Computed values

We ran r2SCAN on tetragonal MnRh5Al4 (100) (space group P4/mmm) (MnAl4 termination above 5 Rh and, on the other side, 5 Rh termination above MnAl4) and found that its average surface energy is 2.87 J/m² and its mean tensile surface stress averaged over in-plane directions is 2.0 N/m.